## GaN with dual cation substitution by Ca (25%) and Ge (25%) in the layered-hexagonal (h-BN-type) phase, layers held planar, stress-free, one quasi-random Ga24Ca12Ge12N48 cell
r2SCAN+rVV10 results
Q_Bader(Ga), mean: 1.64 e
Q_Bader(Ca), mean: 1.45 e
Q_Bader(Ge), mean: 2.01 e
Q_Bader(N), mean: -1.69 e

## polar Pca2₁ phase of ZrO2 with 6.25 cat.% Ga and compensating vacancies on 1.56% of O sites, clamped to the polar phase's (111) plane at +3% biaxial strain, in its own lowest orientation, one quasi-random Zr30Ga2O63 cell
r2SCAN+rVV10 results
remark: the best-oriented polar phase is strongly distorted
Q_Bader(Ga), mean: 2.00 e
Q_Bader(Zr), mean: 2.69 e
Q_Bader(O), mean: -1.34 e